DFT results

When the reaction of HF with Ge(OH)3–OSiH3 (model compound for oxidized SiGe) that cleaves the Ge–O linkage in aqueous solution (1 further explicit water, etchant at 1 mol/L, associative path) is calculated with LC-ωPBE-D3(BJ)/SMD//B3LYP-D4 (remark: this method missed its lab check), the Δ‡G at 25 °C (greatest increase from the reactants or any preceding local minimum) is 51.4 kJ mol⁻¹ and the common logarithm of the transition-state theory (TST) rate per bond per second in 1 molar etchant at 25 °C is 3.8. When HfS2 in P-3m1 (1T polytype, in tension along [0001], other stresses relaxed) is calculated with r2SCAN+rVV10, the gap between the layers (at 0% tensile strain) is 3.000 Å, the gap between the layers (at 1% tensile strain) is 3.054 Å, the gap between the layers (at 2.5% tensile strain) is 3.137 Å, the gap between the layers (at 5% tensile strain) is 3.279 Å, the gap between the layers (at 7.5% tensile strain) is 3.424 Å and the gap between the layers (at 8.8% tensile strain) is 3.496 Å. We ran rev-vdW-DF2 on the N/Cu(100) adlayer (10.2 N atoms/nm²) (remark: this method missed its lab check on pure metals; metastable, as a structure with two adatoms bonded lies lower) and found that its E_ads per N atom vs. gas-phase NH3 − (3/2) H2, negative when exothermic is 1.94 eV. When the band of the skeletal bend at N bonded to two C and two Ga (mixed with the skeletal bend at Ga bonded to four N; rock of CH3 bonded to N; the higher in wavenumber of 2 such; one mode per cell) at the reacting site after the step Hf(NMe2)4 → Hf(NMe2)3* + NMe2* on bare GaN(10-10) (1.0 nm² cell) is calculated with rev-vdW-DF2 (remark: not checked against measurements; the product may have lower forms), the absolute IR intensity A per cell (E-field perpendicular to the surface) is 2.3 km/mol. We ran RPBE//rev-vdW-DF2 on the dissociation of adsorbed HCOOH into adsorbed COOH and H on CO-precovered Rh(211) (9.4 CO per nm²) (1.07 nm² cell) (remark: the barrier may be too high, as the path starts above the reactants' lowest state; the reactant is unbound in this method, so this means little) and found that its activation energy (Ea) relative to the adsorbed reactant state is 1.22 eV. We ran PBEsol ΔSCF on r2SCAN+rVV10 geometries on a surface As atom (bonded to H and 3 In; 0.4 Å below the adsorbate-free surface's top heavy atom) beside the adsorbed product of the step H2S → SH* + H* (H2S dissociates at a bond to H) on bare InAs(110) surface (coverage 0.64 per nm²) (remark: its lab check passed, but had no case like this; its calibration, in a metal, may not carry over; the product may have lower forms) and found that its As 3d5/2 core-level binding energy (CLBE, from the surface's pre-adsorption vacuum level, aligned to one measured peak) is 45.98 eV. We ran PBEsol on the band of the C-H stretch of CH bonded to three C (the higher in wavenumber of 2 such; 3 modes per cell) at the reacting site after the step C-H* + Hf(NMe2)4 → C-Hf(NMe2)3* + HNMe2 on H-passivated diamond(111) with a single H on each top-layer C (0.9 nm² cell) (remark: not checked against measurements; the product may have lower forms) and found that its absolute IR intensity A per cell (E-field perpendicular to the surface) is 28 km/mol. When a Si dangling bond (backed by three Si) near the interface of Al2O3 on Si(001) (0.5 Å into the Si from interface 2, the lower (001) face of Si against Al2O3, total charge 0, reaction: Si-H + H2O → Si-OH + H2) is calculated with r2SCAN + transition-state theory with a kT/h prefactor (remark: one path at one site in one model; not checked against measurements), the log10 k_−1 (k_−1 in s⁻¹, reverse step, ZPE-corrected) at 125 °C is -14.2 and the log10 k_−1 (k_−1 in s⁻¹, reverse step, ZPE-corrected) at 400 °C is -2.9. When a C atom (bonded to 3 H and C; 2.1 Å above the adsorbate-free surface's top heavy atom; one of 2 alike) of intact adsorbed AlEt3 on clean m-HfO2(001) (coverage 0.95 per nm²) is calculated with r2SCAN ΔSCF on r2SCAN+rVV10 geometries (remark: not checked against measurements; the surface is metastable, as it has a lower form; at best metastable, as a reacted form is lower), the C 1s binding energy shift relative to C bonded to 3 H and C in gas-phase AlEt3 is -0.59 eV, the initial-state term of the C 1s core-level shift versus C with 3 H and C neighbours in AlEt3 vapour is 0.70 eV and the screening-induced part of the C 1s core-level shift relative to the C bonded to 3 H and C in free Al(C2H5)3 molecules is -1.29 eV. We ran r2SCAN on an O atom (of a hydroxyl; neighbours Ga at 1.87 Å (which has 4 O), Zn at 2.04 Å (4 O); H at 0.967 Å; 0.97 Å from the defect) at an O vacancy holding two H (charge +2; as one H on metal and a hydroxyl; the missing O was bonded to 2 Ga and 1 Zn; nearest metals Zn at 1.7 Å, Ga at 1.8 Å, Ga at 3.0 Å, Ga at 3.1 Å and Ga at 3.6 Å) in a-GaZnO (Ga:Zn = 1:1) (remark: not checked against measurements; a learned potential made the glass; includes a lasting rearrangement of the glass; without the cell's charged background, about 0.2 eV higher per unit of positive charge; with the core hole its sign may differ) and found that its O 1s BE shift (initial state only) vs. mean O BE of the defect-free film is 0.74 eV and its initial-state O 1s core-level binding energy shift relative to the same atom in the defect-free structure is 1.04 eV. We ran rev-vdW-DF2//r2SCAN+rVV10 on initially unpassivated silver (111) surface with sulfur adsorbed to an areal density of 6.9 atoms/nm² (0.86 nm² cell) (remark: a rebuilt layer, which a real surface needn't reach; r2SCAN+rVV10 missed its lab check on level shifts) and found that its electron work function is 5.10 eV and its work function change relative to the unmodified surface is 0.36 eV. When In_La in cubic La2O3 in No. 206 (on the 8a site with 6 O neighbours at a mean 2.45 Å) is calculated with r2SCAN with HSE06 band edges + a polaron self-interaction correction (remark: r2SCAN misplaces the host's 4f levels; a charge may not be stable; the host's gap may be too narrow; the carriers probably lie mostly on the host's atoms), the transition level ε(0/+) measured from the VBM is 0.75 eV and the transition level ε(0/+) measured down from the CBM is 4.18 eV. When Ti diffusion by exchange with a vacancy in ScAl in No. 221 (on Al's site, paired with a vacancy of Al, rich limits set by the pure elements or spontaneous vacancies, ignoring other compounds) is calculated with PBEsol on r2SCAN geometries (remark: the same calculation in r2SCAN missed its lab check; the whole cell distorts, so it may depend on the cell's size; an upper bound; diffusion in real samples may be far faster), the activation energy for diffusion including vacancy formation in the scandium-rich limit is 3.41 eV and the activation energy for diffusion including vacancy formation in the aluminum-rich limit is 4.35 eV. We ran r2SCAN on a nearest-neighbor Si_As–Si_As pair in GaAs (in its lowest form at each charge) and found that its transition level ε(-/0) measured from the VBM is 0.03 eV, its shift per unit pressure of the (0/-1) defect level measured from the valence band edge, ET − EV is 0 meV/GPa and its pressure coefficient of the (0/-1) transition level relative to the conduction band, as depth below the CBM is 110 meV/GPa. When Cd diffusion by exchange with a vacancy in HfC in No. 225 (on C's site, paired with a vacancy of C) is calculated with optB86b-vdW on r2SCAN geometries (remark: not checked against measurements), the Eb(solute–vacancy), with Eb > 0 for attraction is 0.15 eV. We ran LAK on r2SCAN geometries on Hg-doped GaN (P63mc, 6.25% of Ga sites substituted, 2.7×10²¹ cm⁻³) (periodic array of neutral dopants, at the undoped r2SCAN lattice, no spin-orbit coupling) (remark: not checked against measurements; one dopant per cell can't show mixed charge states) and found that its no. of free carriers per dopant (host conduction or valence band) is 0.00. We ran r2SCAN-D4//ωB97X-D3(BJ) on the reactant complex of the gas-phase protolysis Al(CH3CH(CH3)O)(CH3)2 + CH3C(O)OH → Al(CH3CH(CH3)O)(CH3C(O)O)(CH3) + CH4 (singlet) (remark: not checked against measurements) and found that its relative enthalpy ΔH at 298 K (isolated reactants taken as zero) is -91.1 kJ mol⁻¹. When an O atom (bonded to 1 Ga and 2 Zn; to 1 Ga and 3 Zn without the defect; 1.77 Å from the defect) at interstitial H (charge +1; as a hydroxyl; nearest metals Zn at 2.3 Å, Zn at 2.4 Å, Zn at 2.5 Å, Zn at 2.6 Å and In at 2.8 Å) in amorphous multicomponent oxide with In, Ga and Zn cations in a mole ratio of 1:3:6 is calculated with r2SCAN (remark: such values missed their lab check; a learned potential made the glass; includes a lasting rearrangement of the glass), the oxygen-17 quadrupolar coupling C_Q is 4.96 MHz and the asymmetry ηQ of the quadrupole coupling tensor is 0.61. When the SiHI2–H bond-breaking step SiH2I2* → SiHI2* + H* on Si-terminated NbSi2(10-12) with 7.8 CH3O nm⁻² preadsorbed (1.53 nm² cell) is calculated with r2SCAN+rVV10//rev-vdW-DF2 (remark: the same calculation in rev-vdW-DF2 missed its lab check on clean surfaces' barriers; the surface itself rearranges; it may split as it lands; the barrier may be too high, as the path starts above the reactants' lowest state; the layer rearranges into a higher form than its reference, and a lower one may exist; the barrier may be too low, as DFT didn't follow the whole path), the activation energy (Ea) relative to the adsorbed reactant state is 1.62 eV. We ran r2SCAN+rVV10 on the reaction O-BCl2* + H2O → O-BCl(OH)* + HCl (co-reactant's ligand exchange; following O-H* + BCl3 → O-BCl2* + HCl; the grafted B is bonded to one O and one OH of the surface) on amorphous InGaZnO4 with 6.9 OH per nm² (1.16 nm² cell) (remark: not checked against measurements; one patch of a glass that a learned potential made; the starting surface has a lower form) and found that its ΔE_rxn from the separated reactants to the separated products, at the most favourable site found is -0.34 eV. We ran r2SCAN+rVV10 on B3-type AlN with cation-site occupancies of 8.33% Li and 16.7% Hf (stress-free, one quasi-random Al36Hf8Li4N48 cell) and found that its Al effective coordination number is 3.9, its mean bond distance of Al to its bonded neighbours is 1.897 angstrom, its Li effective coordination number is 3.7, its mean bond distance of Li to its bonded neighbours is 2.058 angstrom, its Hf effective coordination number is 3.9 and its mean bond distance of Hf to its bonded neighbours is 2.035 angstrom. We ran HISS on the oxygen vacancy near the interface between a HfO2/SiO2 stack and Si0.5Ge0.5(001) strained to the silicon lattice (0.3 Å into the Si0.5Ge0.5 from interface 1, the upper (001) face of Si0.5Ge0.5 against SiO2, total charge +1, reaction: Si-H-Si → Si-Si + H on a nearby anion) (remark: one path at one site in one model; not checked against measurements) and found that its activation barrier in the forward direction is 2.40 eV. We ran rev-vdW-DF2 on the dissociation of adsorbed SiH3CH3 into adsorbed CH3 and SiH3 on the Si-terminated Mo3Si(110) surface precovered with 8.9 silicon atoms per nm² (1.35 nm² cell) (remark: this method missed its lab check on clean surfaces' barriers; the surface itself rearranges) and found that its activation energy (Ea) relative to the adsorbed reactant state is 1.38 eV, its Ea,rev (from separately adsorbed products) is 2.30 eV and its ETS − E(gas-phase reactant) is 0.99 eV. We ran TASK on interstitial C near the polar-face SiO2/4H-SiC interfaces, model 3 (0.6 Å into the amorphous SiO2 from interface 2, the C face, (000-1), of 4H-SiC against SiO2, bonded to 1 C + 1 O at charge +2, bonded to 1 C + 1 H + 1 O + 1 Si at charge -2) (remark: one site in one model; a metastable level in HSE06; includes a wider rearrangement of the stack; the defect moves or rebonds away from this site; a charge may be bound only by the small cell; the same calculation in HSE06 missed its lab check) and found that its (-1/-2) charge transition level above the VBM of 4H-SiC is 2.74 eV. We ran BEEF-vdW + harmonic transition-state theory on rescaled rev-vdW-DF2 geometries and vibrations on inward S diffusion at stepped Mo(321) (1.8 S atoms/nm², from its most stable site on the surface to that 2.15 to 4.3 Å deep) (remark: not checked against measurements; rough, as the saddle is mainly a motion of other atoms; the saddle leads to a state with a displaced host atom) and found that its log₁₀ rate constant (s⁻¹) at 200 °C is -59.2, its log₁₀ rate constant (s⁻¹) at 300 °C is -46.7 and its log₁₀ rate constant (s⁻¹) at 400 °C is -37.9. When the wet-etch step in which aqueous HF2⁻ breaks the Ta-O bond of the Ta2O5 cluster model TaO(OH)2-OTaO(OH)2 (3 further explicit waters, etchant at 1 mol/L, an alternative to the lowest path found, a path on which the metal first binds the new group) is calculated with ωB97M-V/C-PCM//B3LYP-D4 (remark: this method missed its lab check; the metal has fewer neighbors than in many solids, so may react far more easily than its film; the metal may hold too few waters; ωB97M-V's barriers on metals are below measured ones; forms with a further bridge, which can be much lower, were left out), the Δ‡G at 25 °C (greatest increase from the reactants or any preceding local minimum) is 81.1 kJ mol⁻¹. We ran LDA on a parallel bilayer of GeI2 midway between AbC AbC and AbC BcA stacking (sites lettered from the bottom, anions in capitals) (remark: not checked against measurements) and found that its E − E(AbC AbC) is 21.31 meV per unit cell and its interlayer spacing d (between the facing atomic planes) is 3.373 angstrom. We ran HISS on a nearest-neighbor Zn_Si–N_Si pair in Si (net spin 1 μB at charge 0 and 0 μB at charge -1) (remark: such values missed their lab check) and found that its vertical emission energy for recombination of a conduction band electron with the defect in charge state 0 is 0.85 eV, its vertical electron photoionization energy of the defect in charge state -1 is 1.23 eV, its vertical photoluminescence energy for hole capture at charge -1 is 0.20 eV and its vertical photoionization energy for hole emission from charge state 0 is 0.57 eV. When the dissociation of adsorbed Al(CH3)2Cl into adsorbed Al(CH3)Cl and CH3 on Al-terminated RuAl(100) with 13.0 preadsorbed F atoms per nm² (1.07 nm² cell) is calculated with harmonic transition-state theory on RPBE//rev-vdW-DF2 (remark: the barrier may be too high, as the path starts above the reactants' lowest state; the surface itself rearranges; the layer rearranges into a higher form than its reference, and a lower one may exist; any barrier to entering the layer is left out; may be too fast, as any rise to the separated fragments isn't counted), the log10 of the reactive sticking probability at 300 °C, assuming no blocking by the layer is -11.4. When the reaction WOF4* + Si* → WOF3* + SiF* on Si-terminated tetragonal WSi2(112) precovered with 12.9 O per nm² (1.24 nm² cell) is calculated with optB88-vdW//rev-vdW-DF2 (remark: the same calculation in rev-vdW-DF2 missed its lab check on clean surfaces' barriers; the surface itself rearranges; it may split as it lands; the layer rearranges into a higher form than its reference, and a lower one may exist; the barrier may be too high, as the path starts above the reactants' lowest state; may include a further rebuilding of the surface), the activation energy Ea (reference: reactants adsorbed separately) is 2.98 eV. When Mg on Zr's site next to a vacancy of O in monoclinic ZrO2 in P21/c (charge +1, spin 1/2, on the O site with 3 Zr at a mean 2.09 Å, about C1 symmetry, nucleus: Zr with 7 O at 2.04 to 2.28 Å, 4.64 Å from the atom with the most spin) is calculated with HSE06 (remark: this charge is never the stable one; the isotropic part is numerically unsure by about 3 MHz; the isotropic part lacks core polarization), the isotropic hyperfine parameter a for zirconium-91 is -2.79 MHz. We ran ωB97M-V/C-PCM//B3LYP-D4 on NH3-facilitated water attack on cluster-modeled TiO2 (Ti(OH)3-OTi(OH)3) with Ti-O bond rupture in an aqueous medium (3 further explicit waters, etchant at 1 mol/L, hydrolysis) (remark: this method missed its lab check; the change with temperature is unreliable; B3LYP-D4 and ωB97M-V disagree, so the saddle may be misplaced; the metal has fewer neighbors than in many solids, so may react far more easily than its film; the metal may hold too few waters; ωB97M-V's barriers on metals are below measured ones; forms with a further bridge, which can be much lower, were left out) and found that its common logarithm of the transition-state theory (TST) rate per bond per second in 1 molar etchant at 80 °C is 8.2.